DFT results

## tetragonal CoHf$_{2}$ (I4/mcm)
SevenNet-0 (machine-learned potential) results
remark: without LO-TO splitting
highest-frequency Γ mode without LO–TO splitting: 203 1/cm

## triclinic Hg$_{4}$Mg$_{2}$SSe$_{5}$ (P1)
vdW-DF results
remark: doubtful: it includes the strain energy of another functional's geometry
E$_{form}$: -0.63 eV/atom

## monoclinic CsI$_{5}$Mg$_{2}$ (C2)
r²SCAN results
E$_{form}$: -1.49 eV/atom

## trigonal AgAuIn$_{4}$Pd$_{6}$ (P3m1)
r²SCAN results
theoretical band gap: 0.00 eV

## orthorhombic CoNiSi (Pnma), at 15 GPa
r²SCAN results
volume per atom: 9.9 Å3/atom

## monoclinic HfSe$_{4}$Ti (Cm)
r²SCAN results
remark: doubtful: it includes the strain energy of another functional's geometry
energy difference ΔE with respect to the C2/m ordered configuration: 0.213 meV per atom

## hexagonal MgNi$_{5}$ (P-62m)
MACE-MPA-0 (machine-learned potential) results
lowest zone-centre optic mode frequency (negative when imaginary): 124.0 1/cm

## tetragonal Mn$_{3}$Zr$_{5}$ (P4/mmm)
PET-OMat-S (machine-learned potential) results
remark: without LO-TO splitting
highest-frequency Γ mode without LO–TO splitting: 213 1/cm

## YCu2Sn2 (P4/nmm), -2% biaxial strain in the (001) plane
r2SCAN+D3(BJ)-ATM results
volume per atom: 19.7 Å3/atom

## tetragonal Cr$_{4}$Ta$_{5}$ (I4/mmm)
r2SCAN-L results
near-Fermi-level density of states (DOS, window half-width ≈ 0.2 eV): 0.871 states/eV per atom

## Y2Si2O7 (P21/m)
mBJ results
theoretical lowest direct band-gap energy E$_{dir}$: 7.175 eV

## rhombohedral Ar (argon) (R-3m), at 2 GPa
HSE06+D3 results
volume per atom: 30.9 Å3/atom

## ScZr4TiGe4 (P4/m)
r²SCAN results
volume per atom: 19.0 Å3/atom

## TaMoCo (P3m1)
rSCAN results
near-Fermi-level density of states (DOS, window half-width ≈ 0.2 eV): 0.856 states/eV per atom
average v$_{F}$: 3.520 10⁵ m/s
spin polarization near the Fermi level: -16.80 %
highest spin magnetic moment among all atomic sites: 1.637 μ_B

## orthorhombic N$_{4}$Nb$_{2}$TaV (Pmm2), +2% biaxial strain in the (001) plane
PBEsol results
volume per atom: 10.4 Å3/atom

## monoclinic Au$_{4}$GeSb$_{2}$Sn (P2/m)
r²SCAN results
near-Fermi-level density of states (DOS, window half-width ≈ 0.4 eV): 0.397 states/eV per atom

## TaMoSi2C4 (P3m1), P3m1 order with 10% unlike pairs
PBEsol results
volume per atom: 11.8 Å3/atom

## tetragonal CaCo$_{2}$Sn$_{2}$ (I4/mmm)
HSE06 results
bulk modulus B: 86 GPa

## cinnabar-type mercuric oxide
LDA results
electron effective mass: 2.00 m_e

## hexagonal FeGaSnZr$_{6}$ (P-6), -3% biaxial strain in the (0001) plane, other dimensions held
r²SCAN results
mean distance to the closest neighbouring atom: 2.716 Å
minimum distance from Sn to its nearest neighbors: 2.970 Å
d$_{max}$ from Sn to its first coordination shell: 3.391 Å

## rhombohedral GaNiO$_{6}$Sn$_{2}$ (R3)
CHGNet 0.3.0 (machine-learned potential) results
bulk modulus B: 112 GPa

## tetragonal PbSe$_{5}$Sr$_{4}$ (I4/mmm)
r²SCAN results
crystallographic density D$_{x}$: 5.157 g/cm³
mean distance to the closest neighbouring atom: 3.119 Å
a: 4.425 Å
lattice constant c: 31.34 Å
⟨d$_{NN}$⟩ (Se site, 6-fold coordination): 3.130 Å

## rhombohedral AgAl$_{4}$ (R-3m)
EAM (force field) results
volume per atom: 16.6 Å3/atom

## Pt2Ni3Sn4 (P3m1)
LDA results
near-Fermi-level density of states (DOS, window half-width ≈ 0.2 eV): 0.443 states/eV per atom

## Cs2CAs2 (I4/mmm)
PBEsol results
mean electronic dielectric constant ε$_{∞}$: 3.337
strong-absorption edge at α = 10 × 10⁴ cm⁻¹: 1.778 eV
spectral reflectance at 589 nm: 25.12 %
index of refraction n for 589 nm light: 2.833
k at 589 nm: 0.664
index of refraction n for 193 nm light: 1.176

## Ba2Ag4InSn3 (P-4m2)
HSE03 results
theoretical band gap: 0.00 eV

## NbWMn4 (P-3m1), +3% biaxial strain in the (0001) plane
r²SCAN results
a: 4.869 Å
lattice constant c: 7.564 Å
crystallographic density D$_{x}$: 10.62 g/cm³
mean distance to the closest neighbouring atom: 2.479 Å
minimum distance from W to its nearest neighbors: 2.677 Å
d$_{max}$ from W to its first coordination shell: 2.949 Å

## NiGe (P213)
PBEsol results
E$_{form}$: -0.24 eV/atom

## SnCl2F (I4/mmm), at 2 GPa
PBEsol+D3(BJ) results
electron effective mass: 0.22 m_e

## trigonal Se$_{2}$SnZn (P3m1)
HSE06+D3(BJ) results
electron effective mass: 0.40 m_e

## rhombohedral Ba$_{2}$LaO$_{6}$Ru (R-3)
mBJ results
theoretical band gap: 1.63 eV

## rhombohedral B$_{2}$GaIn$_{2}$N$_{5}$ (R3m)
LAK results
electron effective mass: 0.22 m_e